We ran HSE06 hybrid DFT on zirconium(IV) telluride (Fd-3m, cubic) (remark: without LO-TO splitting) and found that its highest Γ-point phonon frequency is 214 cm-1.
We ran r²SCAN+SOC on ordered K2PtSe1.5S0.5 (C2, monoclinic) and found that its ΔE_mix vs. Immm K2PtSe2 and Immm K2PtS2 is 4.493 meV atom⁻¹.
We ran rVV10 on ordered Sn0.25Ge0.75Se (Pm, monoclinic) and found that its hole eff. mass (directional harmonic avg.) is 0.480 m_0, its shear modulus (VRH average) is 15.38 GPa, its E_VRH is 39.18 GPa and its Poisson's ratio (Hill) is 0.274.
When ordered Sc0.375In0.375Ga0.25N (P2/m, monoclinic) (+2.4% biaxial strain in the (010) plane) is calculated with r2SCAN meta-GGA, the energy relative to the unstrained structure is 16.30 meV atom⁻¹ and the direction-averaged in-plane stress σip (positive for tension) is 9.184 GPa.